Task: estimate the r2SCAN result for wurtzite AlN co-doped with Ca (16.7% of cation sites) and Ti (16.7% of cation sites) ((0001)-oriented film at +1% biaxial strain, single Al32Ca8Ti8N48 special quasirandom structure) (remark: the same calculation in r2SCAN+rVV10 missed its lab check).
Answer: high-frequency relative permittivity ε∞ perpendicular to c 5.16 and optical dielectric constant along the c-axis 5.35

Q: What does r2SCAN give for wurtzite-structure AlN with 16.7% of its cation sites occupied by Sc ((0001)-oriented film at -3% biaxial strain, single Al40Sc8N48 special quasirandom structure) (remark: the same calculation in r2SCAN+rVV10 missed its lab check)?
A: The high-frequency relative permittivity ε∞ perpendicular to c is 4.55 and the optical dielectric constant along the c-axis is 4.77.

Q: What does HSE06 give for wurtzite ZnO co-doped with Na (8.33% of cation sites) and In (8.33% of cation sites) (zero stress, one Zn40Na4In4O48 special quasirandom structure (SQS)) (remark: the same calculation in r2SCAN+rVV10 missed its lab check)?
A: The high-frequency relative permittivity ε∞ perpendicular to c is 3.70 and the optical dielectric constant along the c-axis is 3.75.

Q: What does PBEsol give for wurtzite AlN with Gd on 33.3% of the cation sites ((0001) film at +1% biaxial strain, one quasi-random Al32Gd16N48 cell) (remark: the same calculation in r2SCAN+rVV10 missed its lab check)?
A: The high-frequency relative permittivity ε∞ perpendicular to c is 5.95 and the optical dielectric constant along the c-axis is 6.02.

Task: estimate the LDA result for wurtzite-structure AlN with 41.7% of its cation sites occupied by Y (zero stress, one Al28Y20N48 special quasirandom structure (SQS)) (remark: the same calculation in r2SCAN+rVV10 missed its lab check).
Answer: high-frequency relative permittivity ε∞ perpendicular to c 5.85 and optical dielectric constant along the c-axis 5.93

Q: What does r2SCAN give for wurtzite-structure ZnO with 66.7% of its cation sites occupied by Mg ((0001)-oriented film at -2% biaxial strain, single Mg32Zn16O48 special quasirandom structure) (remark: the same calculation in r2SCAN+rVV10 missed its lab check)?
A: The high-frequency relative permittivity ε∞ perpendicular to c is 3.15 and the optical dielectric constant along the c-axis is 3.24.

Task: estimate the LDA result for wurtzite GaN co-doped with Ca (16.7% of cation sites) and Hf (16.7% of cation sites) (zero stress, one Ga32Ca8Hf8N48 special quasirandom structure (SQS)) (remark: the same calculation in r2SCAN+rVV10 missed its lab check).
Answer: high-frequency relative permittivity ε∞ perpendicular to c 6.24 and optical dielectric constant along the c-axis 6.38

Task: estimate the LDA result for wurtzite-structure Al0.75Sc0.25N with 8.33% of its cation sites occupied by Y ((0001)-oriented film at -2% biaxial strain, single Al32Sc12Y4N48 special quasirandom structure) (remark: the same calculation in r2SCAN+rVV10 missed its lab check).
Answer: high-frequency relative permittivity ε∞ perpendicular to c 5.44 and optical dielectric constant along the c-axis 5.63

Task: estimate the LDA result for wurtzite-structure Al0.75Sc0.25N with 8.33% of its cation sites occupied by Ga ((0001)-oriented film at -1% biaxial strain, single Al32Sc12Ga4N48 special quasirandom structure) (remark: the same calculation in r2SCAN+rVV10 missed its lab check).
Answer: high-frequency relative permittivity ε∞ perpendicular to c 5.22 and optical dielectric constant along the c-axis 5.47

Q: What does PBEsol give for wurtzite AlN co-doped with Zn (16.7% of cation sites) and Ge (16.7% of cation sites) (zero stress, one Al32Zn8Ge8N48 special quasirandom structure (SQS)) (remark: the same calculation in r2SCAN+rVV10 missed its lab check)?
A: The high-frequency relative permittivity ε∞ perpendicular to c is 5.11 and the optical dielectric constant along the c-axis is 5.34.

Task: estimate the HSE06 result for wurtzite GaN co-doped with Zn (6.25% of cation sites) and Mo (2.08% of cation sites) (zero stress, one Ga44Zn3MoN48 special quasirandom structure (SQS)) (remark: the same calculation in r2SCAN+rVV10 missed its lab check).
Answer: high-frequency relative permittivity ε∞ perpendicular to c 5.28 and optical dielectric constant along the c-axis 5.46

Q: What does LDA give for wurtzite GaN with substitutional Mg on 6.25% of cations, charge-compensated by N vacancies on 2.08% of the N sublattice (zero stress, one Ga45Mg3N47 special quasirandom structure (SQS)) (remark: the same calculation in r2SCAN+rVV10 missed its lab check)?
A: The high-frequency relative permittivity ε∞ perpendicular to c is 5.90 and the optical dielectric constant along the c-axis is 6.16.